[rev-vdW-DF2] substitutional P at the Ni site 1.4 Å below the Al-terminated NiAl(100) surface (remark: this method missed its lab check on pure metals; the clean slab may be magnetic; metastable, as the impurity lies over 1 eV lower away from the site): substitution energy (P taken from gaseous PH3 minus 3/2 H2, Ni returned to ferromagnetic solid Ni) = 1.43 eV
[RPBE on rescaled rev-vdW-DF2 geometries] substitutional Co impurity at a lattice site 1.8 Å beneath the (100) surface of Ir (remark: the same calculation in rev-vdW-DF2 missed its lab check on pure metals; the real surface reconstructs, unlike this one; its moment differs between functionals, so its structure may too): substitution energy (Co taken from ferromagnetic solid Co, Ir returned to solid Ir) = 0.06 eV, segregation energy (from the like site 3.8 Å deep, negative if this site is favored) = -0.07 eV
[BEEF-vdW on rescaled rev-vdW-DF2 geometries] one molybdenum atom incorporated on the cobalt sublattice of CoSi at 4.3 Å below the Co/Si-terminated (100) face (remark: the same calculation in rev-vdW-DF2 missed its lab check on pure metals; the clean slab may be magnetic): substitution energy (Mo taken from solid Mo, Co returned to ferromagnetic solid Co) = 1.81 eV
[r²SCAN+rVV10 on rescaled rev-vdW-DF2 geometries] substitutional Zn impurity at a lattice site 2.5 Å beneath the (111) surface of Mo (remark: the same calculation in rev-vdW-DF2 missed its lab check on pure metals): substitution energy (Zn taken from solid Zn, Mo returned to solid Mo) = 0.94 eV, segregation energy (from the like site 5.2 Å deep, negative if this site is favored) = -0.02 eV
[rev-vdW-DF2] substitutional Zn impurity at a lattice site 4.7 Å beneath the (111) surface of Al (remark: this method missed its lab check on pure metals): substitution energy (Zn taken from solid Zn, Al returned to solid Al) = 0.11 eV
[rev-vdW-DF2] Br in place of one Si atom in the top plane of the Ru/Si-terminated CsCl-type RuSi(110) surface, Br moves off-site on relaxation (remark: this method missed its lab check on pure metals): substitution energy (Br taken from gaseous HBr minus ½ H2, Si returned to solid Si) = 0.27 eV, segregation energy (from the like site 4.2 Å deep, negative if this site is favored) = -4.45 eV
[r²SCAN+rVV10 on rescaled rev-vdW-DF2 geometries] Cu_Si defect in the first atomic layer of Si-terminated t-WSi2(112) (remark: the same calculation in rev-vdW-DF2 missed its lab check on pure metals): substitution energy (Cu taken from solid Cu, Si returned to solid Si) = 0.67 eV, segregation energy (from the like site 4.4 Å deep, negative if this site is favored) = -0.95 eV
[BEEF-vdW on rescaled rev-vdW-DF2 geometries] one oxygen atom incorporated on the molybdenum sublattice of tetragonal MoSi2 at 5.0 Å below the silicon-terminated (112) face, O moves off-site on relaxation (remark: the same calculation in rev-vdW-DF2 missed its lab check on pure metals): substitution energy (O taken from gaseous H2O minus H2, Mo returned to solid Mo) = 4.07 eV
[RPBE on rescaled rev-vdW-DF2 geometries] substitutional As at a lattice site 0.7 Å below the stepped Rh(211) surface (remark: the same calculation in rev-vdW-DF2 missed its lab check on pure metals): substitution energy (As taken from gaseous AsH3 minus 3/2 H2, Rh returned to solid Rh) = -1.81 eV, segregation energy (from the like site 4.5 Å deep, negative if this site is favored) = -1.50 eV
[RPBE on rescaled rev-vdW-DF2 geometries] Mg occupying a single Al vacancy 2.7 Å below the γ-TiAl(110) surface with Al termination, indexed on the four-atom unit cell (remark: the same calculation in rev-vdW-DF2 missed its lab check on pure metals): substitution energy (Mg taken from solid Mg, Al returned to solid Al) = 1.27 eV, segregation energy (from the like site 5.5 Å deep, negative if this site is favored) = -0.06 eV
[RPBE on rescaled rev-vdW-DF2 geometries] substitutional Sc at the Ru site 4.3 Å below the Al-terminated RuAl(100) surface (remark: the same calculation in rev-vdW-DF2 missed its lab check on pure metals): substitution energy (Sc taken from solid Sc, Ru returned to solid Ru) = 0.30 eV
[r²SCAN+rVV10 on rescaled rev-vdW-DF2 geometries] Ag in place of one W atom 1.5 Å below the W(100) surface (remark: the same calculation in rev-vdW-DF2 missed its lab check on pure metals): substitution energy (Ag taken from solid Ag, W returned to solid W) = 2.10 eV, segregation energy (from the like site 4.6 Å deep, negative if this site is favored) = -0.66 eV
[r²SCAN+rVV10 on rescaled rev-vdW-DF2 geometries] Cl replacing one Ni atom at a depth of 3.8 Å in Ni-terminated δ-Ni2Si(100), chlorine atom shifts off its nominal site on relaxing, crystal axes b < a < c (remark: the same calculation in rev-vdW-DF2 missed its lab check on pure metals; the clean slab may be magnetic): substitution energy (Cl taken from gaseous HCl minus ½ H2, Ni returned to ferromagnetic solid Ni) = 4.56 eV
[RPBE on rescaled rev-vdW-DF2 geometries] Sb_Si in NiSi(111) (Ni/Si-terminated, site depth 2.5 Å), lattice constants ordered b < a < c (remark: the same calculation in rev-vdW-DF2 missed its lab check on pure metals): substitution energy (Sb taken from gaseous SbH3 minus 3/2 H2, Si returned to solid Si) = 0.35 eV, segregation energy (from the like site 4.9 Å deep, negative if this site is favored) = -0.08 eV
[BEEF-vdW on rescaled rev-vdW-DF2 geometries] Zn in place of one Rh atom 0.8 Å below the Si-terminated MnP-type RhSi(011) surface, axes b < a < c (remark: the same calculation in rev-vdW-DF2 missed its lab check on pure metals): substitution energy (Zn taken from solid Zn, Rh returned to solid Rh) = 1.47 eV, segregation energy (from the like site 3.3 Å deep, negative if this site is favored) = -0.45 eV
[RPBE on rescaled rev-vdW-DF2 geometries] substitutional O on one Al site 4.0 Å below the Al-terminated Al3Ta(110) surface, O moves off-site on relaxation (remark: the same calculation in rev-vdW-DF2 missed its lab check on pure metals): substitution energy (O taken from gaseous H2O minus H2, Al returned to solid Al) = 2.37 eV